First-principles data

bixbyite In2O3 in Ia-3, F on O's site next to Mg on In's site, charge +1, spin 1/2, on the In site with 6 O at a mean 2.18 Å, about C1 symmetry, nucleus: In with 6 O at 2.13 to 2.30 Å, 4.83 Å from the atom with the most spin; PBEsol on HSE06 geometries; ¹¹⁵In nuclear quadrupole coupling constant -96.9 MHz; Voronoi atomic spin population ρ 0.002 electrons
IGZO (InGaZnO4) in P2/m, Hf incorporated on the In sublattice next to an In vacancy defect, Ga and Zn ordered in rows, charge -1, spin 1/2, on the In site with 6 O at a mean 2.19 Å and the In site with 6 O at a mean 2.19 Å, about C1 symmetry, nucleus: In with 6 O at 2.13 to 2.21 Å, 5.06 Å from the atom with the most spin; PBEsol on HSE06 geometries (remark: the sign means little, as η is near 1); ¹¹⁵In nuclear quadrupole coupling constant 146 MHz